Calculated properties

r²SCAN+rVV10 run on tetragonal AgCu2Y2 (space group P4/mbm, No. 127), (2 0 1) facet finished: specific surface energy = 1.3 J m-2
HSE06 hybrid DFT run on m-ZrLi2O3 finished: net magnetization = 0.0 μB/atom
r²SCAN+rVV10 run on monoclinic Sr2CN2Cl2 (space group C2/m, No. 12) finished: modulus of rigidity (G) = 19 GPa, modulus of elasticity = 51 GPa
r2SCAN meta-GGA run on orthorhombic Mn2Ca4O7 (space group Cmce, No. 64), (0 0 1) facet finished: specific surface energy = 0.8 J m-2
the study of doping limits (r²SCAN, against HSE06's band edges) run on monoclinic CdMgGe2N4 (space group Pc, No. 7) finished: p-type pinning level E_pin − E_VBM = 1.51 eV, CBM energy minus n-type Fermi-level pinning energy = -0.52 eV, higher of the two doping limits, each measured into the gap from its band edge = 1.51 eV
r²SCAN+rVV10 run on orthorhombic La3B2N4 (space group Immm, No. 71) finished: average volume per atom = 14 Å^3/atom
r2SCAN meta-GGA run on tetragonal CdPt7Ge2 (space group I4/mmm, No. 139) finished: modulus of rigidity (G) = 54 GPa, modulus of elasticity = 149 GPa
RPBE run on Mn11Sn8 (space group Pnma), (100) surface finished: hydrogen adsorption energy calculated with the RPBE functional = -0.72 eV, sulfur adsorption energy calculated with the RPBE functional = -2.42 eV, DFT-RPBE ΔΔE_ads(H − S) = 1.71 eV